Calculated properties

DFT-r2SCAN predicts that Ga1 Na3 P2 [Ibam] (elements: metals) has a lowest antisite pair formation energy of 1.40 eV.
DFT-r2SCAN predicts that Hf1 N3 Ti2 [I4/mmm] has a V/N of 10 Å³/atom.